Simulation summary

[PBE+D3(BJ)] cubic ordered Mg0.75Cd0.25O (P-43m, No. 215): mean electronic relative permittivity = 3.590, long-wavelength refractive index (mean over directions) = 1.895, birefringence (extraordinary less ordinary index) = 0.000
[PBE+D3(BJ)] α-beryllium diiodide (Ibam, No. 72): mean electronic relative permittivity = 3.936, long-wavelength refractive index (mean over directions) = 1.984; vs experimental value: refractive index = 1.954 (orthorhombic, at 589 nm, middle principal value)